CaAuCuGe2 [I-4m2], neutral gold vacancy, 25-atom simulation cell, with respect to the elemental phases by DFT (PBEsol) => defect formation energy 0.81 eV
Ta2Nb2MoSe10 [Cm], bismuth replacing selenium (site 8 of 10), 1 of 30 replaced by PET-OMat-S (machine-learned potential) (remark: doubtful: it includes the strain energy of another functional's geometry) => substitution energy E_sub 1.84 eV